Simulation summary

Crystal & Symmetry & Case & experimental value & Theory & Remark & Computed band gap [eV] \\
\hline
SnMo$_{3}$SSe$_{7}$ & P3m1, no. 156 & - & - & DFT-LDA & - & 0.0 \\
C$_{16}$H$_{20}$S$_{2}$ & P$\bar{1}$, no. 2 & - & - & rVV10 & doubtful: the cell isn't fully relaxed & 2.4 \\
InGaAsSb & Pmmn, no. 59 & - & - & HSE06 hybrid DFT & - & 0.0 \\
Nb$_{5}$WCo$_{4}$ & P4/mmm, no. 123 & - & - & HSE06 hybrid DFT & - & 0.0 \\
Sn3Br2I4 & P-3m1 & at 6 GPa & - & HSE06 hybrid DFT & - & 1.7 \\
Ge$_{2}$Si$_{5}$C & P3m1, no. 156 & P = 3 GPa & - & GGA-PBEsol & - & 0.0 \\
C$_{8}$H$_{12}$ & C2/c, no. 15 & - & - & GLLB-SC & - & 9.3 \\
AsS$_{3}$F & Pc, no. 7 & - & - & HSE06+D3 & - & 2.6 \\
Ir$_{8}$Si & I4/mmm, no. 139 & - & - & HSE06 hybrid DFT & - & 0.0 \\
MgPbSe2 & P4/mmm & - & - & GGA-PBEsol & - & 0.0 \\
ScZrNO$_{2}$ & I2$_{1}$2$_{1}$2$_{1}$, no. 24 & P = 8 GPa & - & DD-r2SCANH & - & 3.7 \\
CsAlSe$_{2}$ & C2/c, no. 15 & - & - & SCAN & - & 3.4 \\
ScAuIn$_{5}$ & P4/mmm, no. 123 & -2% uniaxial deformation along [001] & - & DFT-LDA & - & 0.0 \\
Li$_{2}$TeF$_{6}$ & P$\bar{3}$1m, no. 162 & 33% unlike-species pairs, P$\bar{3}$1m ordering & - & DD-r2SCANH & - & 4.5 \\
WTi$_{2}$Se$_{6}$ & P$\bar{3}$1m, no. 162 & - & - & HSE06 hybrid DFT & - & 0.0 \\
Y2Ni4In3 & P-3m1 & - & - & HSE06 hybrid DFT & - & 0.0 \\
CdCoOS & P4/nmm & - & - & PBEsol+DMFT & - & 0.8 \\
Ba$_{6}$Bi$_{3}$N$_{2}$ & I4/mmm, no. 139 & +2% uniaxial deformation along [110] & - & HSE06 hybrid DFT & doubtful: it relaxed to a cell whose proportions differ from the given one's by over 8% & 0.0 \\
Zr$_{5}$S$_{6}$Te$_{4}$ & P3m1, no. 156 & - & - & TASK & doubtful: the gap is so narrow that the bands may be crossed or inverted & 0.1 \\
BaGa$_{4}$O$_{7}$ & Pmn2$_{1}$, no. 31 & -1% (001) biaxial strain & - & DD-r2SCANH & - & 6.1 \\
Rb$_{2}$Au$_{2}$SeS$_{5}$ & C2, no. 5 & - & - & BLYP & - & 1.5 \\
Fe$_{5}$Ge & P$\bar{3}$m1, no. 164 & FM & - & GGA-PBEsol & - & 0.0 \\
WNbCr$_{2}$N$_{4}$ & P3m1 & +1.6% biaxial strain in the (0001) plane & - & M06-SX & - & 0.0 \\
cubic cesium manganese trichloride & - & -1.5% (001) biaxial strain & - & HSE06 hybrid DFT & - & 5.5 \\
Zn$_{7}$Cu & Fmmm, no. 69 & -4.5% (010) biaxial strain & - & r2SCAN meta-GGA & - & 0.0 \\
Mg$_{3}$Au$_{4}$Al & I4/mmm, no. 139 & - & - & WC & - & 0.0 \\
MgLuCu$_{2}$ & Fm$\bar{3}$m, no. 225 & - & - & WC & - & 0.0 \\
Pb$_{2}$SnTiO$_{6}$ & P4/mmm, no. 123 & - & - & GW (G0W0@HSE06) & - & 3.6 \\
HfPdSb & P$\bar{6}$2m, no. 189 & -0.5% (0001) biaxial strain & - & LAK & - & 0.0 \\
Ta$_{3}$Nb$_{2}$Fe & Cmmm, no. 65 & spin-restricted & - & HISS & - & 0.0 \\
Co$_{2}$NiAg & P2$_{1}$/m, no. 11 & - & - & GGA-PBEsol & - & 0.0 \\
NaTaO3 & Pm-3m & on the lattice of NaUO3 & unstrained NaTaO3 (orthorhombic, Pnma): band gap 4.1 eV (direct) & HISS & - & 3.7 \\